First-principles data

Calculations on Sr_Zn in rhombohedral indium gallium zinc oxide [R3m] (ordered model, neutral, 1e20 defects/cm³) with HSE06 (partly with r²SCAN force constants) + T-matrix and Boltzmann transport (remark: the same calculation in r2SCAN missed its lab check; the real, disordered material conducts heat much less well) yield an average phonon-defect scattering rate at 0.5 THz due to force-constant changes only of 0.13 ns⁻¹, an average phonon-defect scattering rate at 1 THz due to force-constant changes only of 2.4 ns⁻¹, an average phonon-defect scattering rate at 1.5 THz due to force-constant changes only of 29 ns⁻¹, an average phonon-defect scattering rate at 2 THz due to force-constant changes only of 66 ns⁻¹, an average phonon-defect scattering rate at 3 THz due to force-constant changes only of 60 ns⁻¹ and an average phonon-defect scattering rate at 4 THz due to force-constant changes only of 38 ns⁻¹.
Calculations on H dopant at the fcc-Cu Σ27[1-10](115) STGB (one solute atom per 1.00 nm²) with r2SCAN (remark: only its sign was checked against measurements) yield a Rice-Wang change in work of separation per solute atom, solute at its most stable site on either fracture surface (negative if embrittling) of -0.65 eV and a change in the Griffith work of interfacial separation due to the solute (most stable site on either fracture surface) of -0.10 J/m2.